First-principles data

Calculations on La2MoO6 in Ccce, No. 68 with r²SCAN (remark: doubtful) yield an effective mass of electrons of 2.64 m_0. With rVV10, we obtain for carbon dioxide in Cmce, No. 64 (under 2 GPa pressure) an effective mass of electrons of 0.74 m_0. Calculations on KYHfTiO6 in F-43m, No. 216 with HSE yield an effective mass of electrons of 0.51 m_0. With HSE, we obtain for ZnSc2SnO6 in R3, No. 146 an effective mass of electrons of 0.44 m_0. Calculations on arsenic pentachloride in C2/m, No. 12 (under 1 GPa pressure) with r2SCAN+D3(BJ) yield an effective mass of electrons of 0.49 m_0. Calculations on Rb3TaS4 in I-43m with AM05 yield an effective mass of electrons of 0.90 m_0. Calculations on tribromofluoromethane in Pnma, No. 62 (under 3 GPa pressure) with HSE06+D3(BJ) (remark: doubtful) yield an effective mass of electrons of 2.74 m_0. With GGA-PBEsol, we obtain for TlTaO4 in P2/c, No. 13 an effective mass of electrons of 0.60 m_0. Calculations on C14H14N4O6 in P-1, No. 2 (under 4.5 GPa pressure) with TM yield an effective mass of electrons of 2.64 m_0. Calculations on AlGaSe2 in Cm with rVV10 yield an effective mass of electrons of 0.12 m_0. Calculations on MgGa2HfO6 in R3 with rSCAN yield an effective mass of electrons of 0.38 m_0. With r2SCAN+rVV10, we obtain for C7H7NO2Se4 in P21/c, No. 14 (remark: doubtful) an effective mass of electrons of 3.13 m_0. Calculations on AgAlTiO4 in I-4 with r²SCAN yield an effective mass of electrons of 0.99 m_0. Calculations on arsenic trioxide in P-421c, No. 114 with r²SCAN yield an effective mass of electrons of 0.70 m_0. Calculations on Sc2TaNbO8 in Pnc2, No. 30 with GGA-PBEsol yield an effective mass of electrons of 1.64 m_0. Calculations on sulfur in P3221, No. 154 (+1.5% isotropic strain within the (11-20) plane) with r²SCAN (remark: doubtful) yield an effective mass of electrons of 0.81 m_0.